Calculated properties

Q: What does DFT-PBE give for trigonal Ag2ClBr in P3m1?
A: The crystallographic density Dx is 4.638 g/cm3, the mean nearest-neighbor separation is 2.662 Å, the a-axis length is 4.389 Å, the unit-cell parameter c is 21.32 Å and the average nearest-neighbor distance at the 4-coordinate Ag site is 2.682 Å.